First-principles data

At the HSE06 hybrid DFT level, Li₈Ag intermetallic [I4/mmm] shows a N(E) within ~0.2 eV of E_F of 0.382 states/eV per atom.

According to HSEsol, PbTi₃O₇ (lead titanium oxide) [P2₁/m] has a computed direct gap E_g,dir of 3.587 eV.